formula; space group; case; functional; result; measured
Cd2SbO2(PO4); Cmc21; -; r²SCAN; volume 13.7 Å³/atom; -
Heusler Au2ZrIn; Fm-3m; (110) surface; r²SCAN+rVV10; work function 4.63 eV; -
TlSbO3; P-31m; -; r²SCAN+rVV10; "density 5.45 g/cm³; energy above competing phases 33 meV/atom; cohesive energy 4.14 eV/atom"; -
Na3LaH2O2; R-3m; -; r²SCAN; "density 3.22 g/cm³; energy above competing phases 37 meV/atom; cohesive energy 3.74 eV/atom"; -
Cr2UO9; P-1; -; r²SCAN+rVV10; energy of formation -2.21 eV/atom; -
ThAgAsO; P4/nmm; -; HSE06+D3; "calculated least direct gap 0.54 eV; density 10.29 g/cm³"; -
Rb2CaMgCl6; P-3m1; -; r²SCAN+rVV10; volume 28.4 Å³/atom; -
CsLiY2O4; P63mc; -; r²SCAN; calculated least direct gap 3.79 eV; -
PbCu2GeS4; P3121; -; HSE; calculated band gap 2.04 eV; PbCu2GeS4 (trigonal): band gap 1.55 eV
PbThI6; P-31c; substitutional Tl impurity at the Pb site; the study of a defect (r²SCAN+rVV10, against HSE06's band edges, with one trapped carrier's self-interaction removed); "defect's formation energy in mid-gap, under the growth that favours it 0.69 eV; peak energy of the emission 1.76 eV; defect's classical barrier to capture 1.87 eV"; -
zinc-blende ZnS; F-43m; neutral Zn vacancy; r²SCAN; change of the net moment by a vacancy 1.56 μB; -
Ir3Zn2B2; P-4m2; -; r²SCAN; energy of formation -0.24 eV/atom; -